Computed values

1. cubic In₂O₃, vacant In site adjacent to substitutional F on the O site, charge -1, spin 1/2, on the In site with 6 O at a mean 2.19 Å, about C1 symmetry, nucleus: In with 6 O at 2.13 to 2.26 Å, 4.76 Å from the atom with the most spin: r2SCAN on HSE06 geometries (remark: this charge is never the stable one) ¹¹⁵In nuclear quadrupole coupling constant -85.9 MHz, Voronoi atomic spin population ρ 0.001 electrons